compound & symmetry & method & remark & result \\
\hline
ordered K$_{2}$Se$_{0.5}$Te$_{0.5}$ & P4/mmm, no. 123 & mBJ & doubtful & hole effective mass (harmonic mean over directions) 4.059 m_e \\
La$_{2}$SeSCl$_{2}$ & Pmn2$_{1}$, no. 31 & HSE06 & - & hole effective mass (harmonic mean over directions) 0.713 m_e; Voigt–Reuss–Hill shear modulus 30.46 GPa; polycrystalline Young's modulus (Hill) 78.92 GPa; Γ-point frequency of the computational cell's topmost phonon branch 250.0 cm⁻¹; mixing enthalpy with respect to Pnma LaSeCl and Pnma LaSCl 6.035 meV per atom; Hill-averaged Poisson ratio 0.295 \\